First-principles data

According to HSE06+D3(BJ), an atomically thin sheet of triclinic AgTa<sub>2</sub>F<sub>12</sub> (space group P-1) (2-layer) has a calculated band gap of 0.00 eV.
According to r2SCAN+D3(BJ), a lead substitutional on tin (next to 6 S) in trigonal SnNbS<sub>3</sub>Se (space group P3m1) (1 out of 6) has a substitution energy of 1.49 eV.
At the r2SCAN level, the neutral manganese vacancy in orthorhombic Mn<sub>2</sub>CrC (space group Cmcm) (24-atom supercell) shows a density of states within about 0.4 eV of the Fermi level of 0.925 states/eV per atom.
At the PBEsol+D3(BJ) level, a monoclinic Zn<sub>3</sub>BeSeTe<sub>3</sub>(010) slab (space group Cm) (10.3 Å thick film) (remark: doubtful: it includes the strain energy of another functional's geometry) shows a surface energy of 0.63 J/m².